Computed values

Ti2PtZn (I4/mmm) / r2SCAN / colour CIELAB (L*) 75 / colour CIELAB (a*) 4 / colour CIELAB (b*) 1 / colour CIELAB (C*) 4
hexagonal FeCoSi (P-62m) / r2SCAN / colour CIELAB (L*) 78 / colour CIELAB (a*) 1 / colour CIELAB (b*) 5 / colour CIELAB (C*) 6